DFT results

When VCl2 (vanadium(II) chloride) in Pmmn is calculated with r2SCAN+U, the energy of formation is -1.5 eV per atom. When VCl2 (P-3m1) is measured, the formation enthalpy is -452 kJ/mol (298 K). We ran r2SCAN+U on GdRhWO6 in P-31c and found that its volume is 13 Å³ per atom.